Q: What does PW6B95-D3(BJ)//ωB97X-D3(BJ) give for the gas-phase reaction CoCp2 + Si(OCH3)(OSiH3)3 → Co(CH3O)Cp + Si(OSiH3)3(cyclo[CHCHCHCHCH]) (second reactant: a molecular model of a methoxy group; surface modeled: silica) (remark: not checked against measurements; another of the model's groups binds in the highest saddle, which may lie too low; spin-contaminated)?
A: The transition-state enthalpy at 298 K (relative to the separated reactants, doublet path, step 2 of 2) is 189.5 kJ/mol.

Q: What does r2SCAN+rVV10 give for interfacial Ni in the Rh(111)/two-layer graphene coincidence supercell (most compressed Rh site, substitutional, solute density 1 per 0.81 nm², matching ratio 13:16 surface cells, θ = 13.9°, graphene strain of -1.6% and -1.6%) (remark: not checked against measurements; an idealized interface, with no sites tried inside the graphene)?
A: The segregation energy from a substitutional site in bulk Rh (negative if bound) is -0.22 eV.

Q: What does LAK on r2SCAN geometries give for an O atom (bonded to 1 In and 2 Ga; 3.86 Å from the defect) at interstitial H (charge -1; as a hydroxyl; nearest metals Ga at 2.5 Å, Ga at 2.6 Å, In at 2.9 Å, In at 3.1 Å and Ga at 3.3 Å) in amorphous In-Ga-O with In:Ga = 1:2 (remark: such values missed their lab check; a learned potential made the glass; it may ionize in a larger cell; metals trap two of the electrons, and in HSE06 such forms are almost never as stable as charge +1)?
A: The quadrupole coupling C_Q of ¹⁷O is 4.95 MHz.

Q: What does PBEsol on rescaled r2SCAN geometries give for a F interstitial defect (F$_{i}$) in Nb$_{2}$N in P$\bar{3}$1m (p(F$_{2}$) = 1 bar, compound formation neglected) (remark: not checked against measurements; beyond the dilute limit, so only a formal value)?
A: The log10 of the solubility in F atoms per host atom (100 °C) is 0.1.

Q: What does PBEsol on HSE06 geometries give for an Os-for-Si substitution (Os$_{Si}$) in β-Si$_{3}$N$_{4}$ (charge +1, spin 1/2, about Cs symmetry, nucleus: Si with 4 N at 1.71 to 1.75 Å, 3.06 Å from the atom with the most spin, mean of 2 alike) (remark: the isotropic part lacks core polarization)?
A: The isotropic ²⁹Si hyperfine coupling a is 2.52 MHz and the axial ²⁹Si hyperfine coupling b (A∥ = a + 2b) is -0.55 MHz.

Q: What does LDA on r2SCAN+rVV10 geometries give for a vacuum-separated HfO$_{2}$ (100) slab containing 6 cation planes and constructed from the antipolar orthorhombic structure (space group Pbca) (O exchanged for NH on both surfaces at 1 per 26 Å² each, indexed to lattice parameters 10.0, 5.2 and 5.0 Å) (remark: not checked against measurements; the bare film is only metastable)?
A: The energy change from the bare film (per O replaced by NH, taking up NH3 and giving off H2O, negative if favorable) is 1.314 eV.

Q: What does PBEsol on HSE06 geometries give for an O vacancy with 2 N in place of 2 O beside it (charge +3; spin moment 1 μB; 0.5 Å into the amorphous Al2O3 from the interface; nearest its centre are N at 0.7 Å, N at 1.1 Å and Al at 2.0 Å) in a stack of a-Al$_{2}$O$_{3}$-coated a-InGaZnO$_{4}$ (remark: atoms' shifts narrowly missed their lab check; one small model of the interface; includes a wider rearrangement of the stack; an unsure alignment; atoms move off their sites)?
A: The initial-state O 1s binding-energy shift caused by the defect (one atom 3.5 Å from the defect's centre) is 0.60 eV, the initial-state In 3d binding-energy shift caused by the defect (one atom 3.5 Å from the defect's centre) is 0.69 eV, the initial-state O 1s binding-energy shift caused by the defect (one atom 3.6 Å from the defect's centre) is 0.46 eV, the initial-state O 1s binding-energy shift caused by the defect (one atom 3.7 Å from the defect's centre, the lower in value of 2 sorts there) is 0.14 eV, the initial-state O 1s binding-energy shift caused by the defect (one atom 3.7 Å from the defect's centre, the higher in value of 2 sorts there) is 0.58 eV and the initial-state O 1s binding-energy shift caused by the defect (one atom 4.1 Å from the defect's centre) is 0.41 eV.

Q: What does r2SCAN with a full core hole give for an O atom (of a hydroxyl; neighbours In at 2.26 Å (which has 5 O), In at 2.27 Å (6 O), In at 2.37 Å (6 O); H at 0.978 Å; 0.98 Å from the defect) at interstitial H (charge +1; as a hydroxyl; nearest metals In at 2.6 Å, In at 2.7 Å, In at 2.7 Å, In at 2.8 Å and In at 2.9 Å) in amorphous In-Zn-O with In:Zn = 1:1 (remark: such values missed their lab check; a learned potential made the glass)?
A: The shift of the onset of the O K-edge absorption (relative to the same atom without the defect) is 2.27 eV and the shift of the centroid of the O K-edge absorption (relative to the same atom without the defect) is 0.88 eV.

Task: estimate the DFT (r2SCAN) result for substitutional Al on the Si site near the interface of SiO$_{2}$ on the polar faces of Al$_{0.25}$Ga$_{0.75}$N (5.7 Å into the amorphous SiO2 from interface 2, the N face, (000-1), of Al0.25Ga0.75N against SiO2, at a site bonded to 4 O, Fermi level at the VBM of Al0.25Ga0.75N, against fcc Al and Si) (remark: one site in one model; not checked against measurements).
Answer: formation energy (charge +1) 2.71 eV, formation energy (charge 0) 2.16 eV and formation energy (charge -1) 2.50 eV

Q: What does ωB97M-V//r2SCAN+rVV10 give for the ligand transfer F* + Sn(acac)2 → acac* + SnF(acac), which hands acac to a top Sc atom (originally bonded to 5 F) on 5-fold site on the ScF$_{3}$(100) surface (periodic surface cell, 1.62 nm² in area) (remark: not checked against measurements; the product has a lower form)?
A: The reaction energy (from the separated reactants to the separated products) is 0.21 eV and the desorption energy of the gaseous product is 2.14 eV.

Q: What does PBE0-D3(BJ)//ωB97X-D3(BJ) give for the formation of CH$_{3}$Si(CH$_{3}$)$_{2}$GeH$_{3}$ from SiH(CH$_{3}$)$_{3}$ and GeH$_{2}$ via gas-phase insertion (remark: the same calculation in ωB97M-V missed its lab check on activation energies; a lower saddle may exist)?
A: The activation enthalpy at 298 K (from separated reactants, singlet path) is -52.0 kJ/mol.

Task: estimate the HSE06-D3(BJ)//r2SCAN+rVV10 result for the etch step (*GeH)(*Si)2Si(OH) + HCl(g) → (*GeH)(*Si)SiCl(OH) + *SiH (HCl breaking the Si-Si back bond) on Si$_{0.5}$Ge$_{0.5}$(100): OH on each dimer Si, H on each dimer Ge, on alternate sides of the row (r(Si–O) 1.66 Å, r(Si–Si) 2.35 and 2.37 Å, r(Si–Ge) 2.47 Å in the initial state, 1.22 nm² cell) (remark: not checked against measurements; one random arrangement of the alloy).
Answer: adsorption energy before reaction (negative if bound) -0.50 eV and reaction energy (from the separated reactants to the product) -0.59 eV

Task: estimate the DFT (r2SCAN) result for the 14 O atoms (those within 4 Å of the defect) at an O vacancy holding one H (charge +1; as H on metal; the missing O was bonded to 1 In and 2 Ga; nearest metals Ga at 1.6 Å, In at 2.5 Å, Ga at 2.8 Å, Ga at 2.8 Å and In at 3.2 Å) in amorphous phase of In-Ga-Zn-O with 2:3:1 cation stoichiometry (remark: not checked against measurements; a learned potential made the glass; includes a lasting rearrangement of the glass; without the cell's charged background, about 0.2 eV higher per unit of positive charge).
Answer: mean initial-state O 1s binding-energy shift (relative to the same atoms without the defect) 0.13 eV

Task: estimate the rev-vdW-DF2 on r2SCAN+rVV10 geometries result for the reaction Al-O + H2 → Al-H + H-O of one molecule with one Al-O bond in amorphous-phase Al$_{3}$O$_{3}$N (a single 1.76 Å bond taken as typical, Al under attack has 2 Al–O and 2 Al–N bonds, leaving O bridges 3 Al with angles of 93° and 137° to the attacked bond) (remark: not checked against measurements; a learned potential made the glass; the search is unsure in glasses with a metal).
Answer: energy of the molecule beside the bond before it reacts (relative to the free gas and the empty glass) 0.65 eV

Q: What does r2SCAN on r2SCAN+rVV10 geometries give for a Hf atom (bonded to 4 I, and to Co and 3 Si of the surface) of intact adsorbed HfI4 on bare CoSi2(111), ending in a Si-Co-Si trilayer (coverage 0.91 per nm²) (remark: at best metastable, as a reacted form is lower)?
A: The Bader charge of Hf (ground state) is 1.84 e, the Bader charge of Hf (with the core hole, counting its charge) is 1.40 e and the adsorbate's gain of Bader electrons with the core hole (which overstates the charge transfer) is 1.16.

Q: What does DFT (r2SCAN) give for a complex of a P-for-N substitution and a Be-for-Ga substitution (P$_{N}$–Be$_{Ga}$) in wurtzite GaN (charge +1, C1 symmetry, local vibrational mode: the 2nd highest of 8)?
A: The harmonic wavenumber is 793 cm-1.

Q: What does r2SCAN+rVV10 give for the etch step (*Ge)2(*GeBr)GeBr + Br(g) → Ge-Br-Ge, with the radical bridging the two atoms whose bond has parted (Br• breaking the Ge-Ge dimer bond) on (2×1) Ge(100) with Br on every dimer atom, one each (periodic surface cell, 1.28 nm² in area) (remark: its electronic state is in doubt; without the halogen atom's spin-orbit coupling)?
A: The zero-point correction to the adsorption energy before reaction is 0.01 eV.

Task: estimate the DFT (r2SCAN) result for polar orthorhombic (Pca21) HfO$_{2}$ with In on 6.25% of the cation sites and compensating vacancies on 1.56% of the O sites ((001) film, -2% biaxial strain, Hf$_{30}$In$_{2}$O$_{63}$ SQS cell, homogeneous polarization switching with polar and spacer layers interchanged) (remark: the same calculation in r2SCAN+rVV10 missed its lab check; real films switch at far lower fields).
Answer: intrinsic coercive field from the path's steepest slope (forward) 16.2 MV/cm and intrinsic coercive field from the path's steepest slope (backward) 15.0 MV/cm

Q: What does rev-vdW-DF2 give for an ordered monolayer of the silanetriol C8H20O3Si (O-H* + R-Si(OH)3 → O-Si(OH)2R* + H2O, R = octyl) on hydroxylated rutile SnO2(110), with 4.7 terminal OH and 4.7 bridging OH per nm² (Γ = 4.66 molecules nm⁻², 2/cell) (remark: this kind of calculation missed its lab check; sensitive to the slab's thickness; such tilts were far too large; the silanes aren't cross-linked)?
A: The mean tilt of the tails from the surface normal is 15.5 degrees.

Task: estimate the RPBE on rescaled r2SCAN geometries result for the Mn-Mn pair (Mn on Cu's site) in CuAl2 in I4/mcm (θ phase structure, 96-site supercell) (remark: not checked against measurements; the functionals find different magnetic states).
Answer: binding energy (of the most stable configuration found, positive if they attract) 0.242 eV

Q: What does DFT (r2SCAN) give for an O atom (bonded to 1 In and 2 Ga; to 2 In and 2 Ga without the defect; 3.16 Å from the defect) at two interstitial H from a split H2 (charge 0; as one H on metal and a hydroxyl; the metals nearest to either H are In at 1.7 Å, Ga at 2.5 Å, In at 2.7 Å, In at 2.8 Å and In at 3.0 Å) in amorphous In-Ga-O with In:Ga = 2:1 (remark: such values missed their lab check; a learned potential made the glass)?
A: The quadrupole coupling C_Q of ¹⁷O is 5.13 MHz and the field-gradient asymmetry η is 0.69.

Task: estimate the rev-vdW-DF2 result for an ordered monolayer of the alkyne C14H26 (R-C≡CH → RCC* + ½ H2, R = dodecyl) on bare RuAl(110) (3.99 molecules per nm², 1 per cell) (remark: this kind of calculation missed its lab check; r2SCAN+rVV10's magnetism here may be an artefact; such tilts were far too large).
Answer: tilt of the tails from the surface normal 44 degrees

Task: estimate the LAK on r2SCAN geometries result for an In atom (bonded to 5 O; 3.94 Å from the defect) at an O vacancy with one H 2.4 Å away (charge -1; as H on metal; the missing O was bonded to 1 Ga and 2 Zn; the metals nearest to the vacant site are Zn at 1.5 Å, Ga at 1.6 Å, Zn at 1.6 Å, Zn at 3.5 Å and Ga at 3.6 Å) in low-density a-InGaZnO$_{4}$ (ρ = 5.24 g/cm³) (remark: such values missed their lab check, which had only other elements; a learned potential made the glass; metals trap two of the electrons, and in HSE06 such forms are almost never as stable as charge +1).
Answer: quadrupole coupling C_Q of ¹¹⁵In -205 MHz

Task: estimate the r2SCAN+rVV10 result for Nb on As's site in As2Se3 in C2/m (on the 4i site with 6 Se neighbours at a mean 2.68 Å) (remark: the spin is unsure).
Answer: unpaired electrons (charge +2) 0.0, unpaired electrons (charge +1) 1, unpaired electrons (charge -1) 1, unpaired electrons (charge -2) 0.0, local moment on the Nb atom (charge +1, in its PAW sphere) 0.70 μB and local moment on the Nb atom (charge -1, in its PAW sphere) 0.73 μB

Task: estimate the RPBE//rev-vdW-DF2 result for the surface reaction SiFI3(a) → SiI3(a) + F(a) on the Si termination of hexagonal MoSi2(10-11).
Answer: energy of the transition state relative to the gas-phase reactant 1.41 eV

Q: What does PBEsol ΔSCF on r2SCAN+rVV10 geometries give for a surface O atom (bonded to 5 La; 3.3 Å below the adsorbate-free surface's top heavy atom) beside reacted XeF2 (split into Xe (with no bond to the surface) and 2 × F (on La)) on (0001) face of hexagonal-phase La$_{2}$O$_{3}$ after hydroxylation, with OH at an areal density of 10.0 nm⁻² (at a coverage of 0.83/nm²) (remark: its lab check passed, but had no case like this; one of several forms of this termination; the surface is metastable, as it has a lower form; other products may be lower; a little less sure, as it converged slowly)?
A: The core-level O 1s binding energy (from the vacuum level of the adsorbate-free surface, calibrated to one measured line) is 532.06 eV.

Q: What does HSE06 ΔSCF on r2SCAN+rVV10 geometries give for a C atom (bonded to H and 2 C; one of 4 alike) of intact adsorbed HfCp(NMe2)3 on adsorbate-free β-Ga$_{2}$O$_{3}$(010) (at a coverage of 0.73/nm²) (remark: its lab check passed, but had no case like this; the surface is metastable, as it has a lower form; partly dissociated, with a bond stretched by over 18%; a bond of the surface opens)?
A: The core-level C 1s binding energy (from the vacuum level of the adsorbate-free surface, calibrated to one measured line) is 289.34 eV.

Task: estimate the harmonic transition-state theory on rev-vdW-DF2 result for MoNBr$_{2}$_ads + H_ads → MoNBr_ads + HBr_ads on Mo$_{2}$N(001) (β phase, Mo/N-terminated) (remark: this method missed its lab check on barriers; no saddle, and the path may rise further).
Answer: log10 of the forward rate constant in s⁻¹ (200 °C, per site at unit coverages) -11.9, log10 of the forward rate constant in s⁻¹ (300 °C, per site at unit coverages) -7.3, log10 of the forward rate constant in s⁻¹ (400 °C, per site at unit coverages) -4.2 and log10 of the backward rate constant in s⁻¹ (300 °C, per site at unit coverages) 7.5

Q: What does rev-vdW-DF2 give for SiH$_{3}$CH$_{3}$_ad on the Si termination of tetragonal WSi$_{2}$(112) already bearing W adatoms at an areal density of 18.5 nm⁻² (slab area 1.24 × 10⁻¹⁴ cm² per cell) (remark: this method missed its lab check on clean surfaces; an adsorbed state may be short-lived; it may split as it lands; the layer is metastable)?
A: The adsorption energy (negative if bound) is -2.83 eV.

Q: What does DFT (r2SCAN) give for Cl on O's site next to Ga on Al's site in alpha-Al2O3 in R-3c (in its lowest form at each charge) (remark: one charge would lose its carrier to a band; not checked against measurements)?
A: The transition level above valence band (+2/+1) is -0.53 eV, the pressure coefficient of the transition level's height above the valence band (+2/+1) is -14 meV/GPa and the pressure coefficient of the transition level's depth below the conduction band (+2/+1) is 63 meV/GPa.

Task: estimate the DFT (r2SCAN) result for C-doped GaSb (F-43m, 2.7×10²⁰ cm⁻³, 1.56% of Sb sites substituted) (without spin-orbit coupling, r2SCAN+rVV10 cell size and shape kept as before doping, periodically spaced neutral dopants) (remark: not checked against measurements).
Answer: number of free holes per dopant 1

Q: What does r2SCAN+rVV10 give for (Ca, Zr)-codoped w-AlN with Ca on 16.7% and Zr on 16.7% of cation sites ((0001) thin film, in-plane biaxial strain -2%, one Al$_{32}$Ca$_{8}$Zr$_{8}$N$_{48}$ quasirandom supercell, homogeneous ferroelectric switching along the path through the planar h-BN-like configuration) (remark: this method missed its lab check; real films switch at far lower fields)?
A: The intrinsic coercive field from the path's steepest slope (forward) is 34.5 MV/cm and the intrinsic coercive field from the path's steepest slope (backward) is 36.8 MV/cm.